DFT results

formula; symmetry; case; theory; remark; surface energy σ [J m⁻²]
tetragonal NaCa2SbO (100); P4/mmm; -; r²SCAN+rVV10; may be polar; 1.08
monoclinic In2Ga2Hf5O16 (40-1); C2/m; -; r²SCAN; -; 1.01
ZnPd3O7; R-3; (0001) surface; r²SCAN; -; 0.27
orthorhombic LaWB4 (110); Pbam; -; r²SCAN; -; 2.11